crystal  method  remark  result
tetragonal CuGaSe$_2$ (110) with a cubic SrTe (100) overlayer  r²SCAN+rVV10  -  work of separation 0.382 J/m²; shortest distance across 2.68 Å; interface dipole -1.21 eV
rhombohedral AlF$_3$ (11$\bar{2}$0) with a fcc Ag (110) overlayer, lattice match 2  r²SCAN+rVV10  this method failed a lab check: work of separation  work of separation 0.296 J/m²
P2/c GdTaO4(001) on I-42d CuBSe2(101)  r²SCAN+rVV10  -  work of separation 0.766 J/m²; shortest distance across 1.40 Å; interface dipole -0.934 eV
Fm-3m Rb2SnCl6(111) on P63/mmc MoTe2(0001)  r²SCAN+rVV10  -  work of separation 0.258 J/m²; shortest distance across 3.91 Å; interface dipole -0.188 eV
P-62m Pd2Si(0001) on P63/mmc NbSe2(0001)  r²SCAN+rVV10  -  work of separation 1.27 J/m²; shortest distance across 2.50 Å; contact potential -1.14 eV
cubic PbSe (100) with a cubic RbMnF$_3$ (100) overlayer  r²SCAN+rVV10  -  work of separation 0.905 J/m²; shortest distance across 2.62 Å; interface dipole 0.115 eV
F-43m ZnS(110) on P-31m BaSb2O6(10-12), fit 3  r²SCAN+rVV10  -  work of separation 0.876 J/m²; shortest distance across 1.90 Å; interface dipole 0.804 eV
hexagonal TaS$_2$ (0001) with a hexagonal Zr$_3$Al$_3$C$_5$ (0001) overlayer  r²SCAN+rVV10  -  work of separation 2.97 J/m²; shortest distance across 2.31 Å; contact potential -3.29 eV
tetragonal CuGaSe$_2$ (110) with a cubic Fe (110) overlayer  r²SCAN+rVV10  this method failed a lab check: work of separation  work of separation 2.07 J/m²
P4/mbm Nb3B2(100) on Pm-3m YPd3(100)  r²SCAN+rVV10  -  work of separation 4.17 J/m²; shortest distance across 2.16 Å; contact potential -0.766 eV
fcc Au (111) with a tetragonal MnIr (112) overlayer  r²SCAN+rVV10  -  work of separation 3.12 J/m²; shortest distance across 2.65 Å; contact potential -0.847 eV
tetragonal CuAlS$_2$ (110) with a cubic ZnS (110) overlayer, lattice match 3  r²SCAN+rVV10  -  work of separation 0.296 J/m²; shortest distance across 2.34 Å; interface dipole -0.361 eV
P-3m1 Sc2C(0001) on P63/mmc Zn(0001), fit 2  r²SCAN+rVV10  -  work of separation 2.28 J/m²; shortest distance across 2.80 Å; contact potential -0.219 eV
Aea2 Si2CN4(100) on Fm-3m SrO(100)  r²SCAN+rVV10  -  work of separation 1.29 J/m²; shortest distance across 1.62 Å; interface dipole 2.26 eV
I4/mmm Ba2ZrO4(001) on Pbam PbZrO3(001)  r²SCAN+rVV10  -  work of separation 2.75 J/m²; shortest distance across 2.10 Å; interface dipole -1.67 eV
hexagonal La$_{10}$Si$_8$O$_3$ (10$\bar{1}$0) with a tetragonal Sn (101) overlayer, lattice match 2  r²SCAN+rVV10  -  work of separation 1.69 J/m²; shortest distance across 2.61 Å; contact potential 1.69 eV
P63/mcm Ta5N6(0001) on P63/mmc Ru(0001)  r²SCAN+rVV10  -  work of separation 3.08 J/m²; shortest distance across 2.74 Å; contact potential -1.24 eV
zircon-type CaCrO$_4$ (100) with a cubic KCl (100) overlayer, lattice match 2  r²SCAN+rVV10  -  work of separation 0.317 J/m²; shortest distance across 2.68 Å; interface dipole -0.565 eV
rhombohedral NaHoS$_2$ (10$\bar{1}$4) with a cubic CdTe (110) overlayer  r²SCAN+rVV10  -  work of separation 0.317 J/m²; shortest distance across 2.64 Å; interface dipole 0.367 eV
P41212 Ti5Si4(100) on C2/c Y2SiO5(10-1)  r²SCAN+rVV10  this method failed a lab check: work of separation  work of separation 1.89 J/m²
hexagonal LaCu$_2$ (0001) with a tetragonal Nb$_3$Si$_2$ (111) overlayer  r²SCAN+rVV10  -  work of separation 3.49 J/m²; shortest distance across 2.25 Å; contact potential -0.250 eV
fergusonite GdNbO$_4$ (110) with an orthorhombic YCuS$_2$ (100) overlayer  r²SCAN+rVV10  -  work of separation 1.07 J/m²; shortest distance across 2.26 Å; interface dipole 2.87 eV
I4/mmm Sr3Ti2O7(001) on Pnma Sb2Se3(100)  r²SCAN+rVV10  -  work of separation 0.324 J/m²; shortest distance across 3.01 Å; interface dipole -0.564 eV
monoclinic AlGa$_3$N$_4$ (010) [wurtzite (11-20)] with a rhombohedral Ti$_2$O$_3$ (01$\bar{1}$2) overlayer  r²SCAN+rVV10  this method failed a lab check: work of separation  work of separation 2.55 J/m²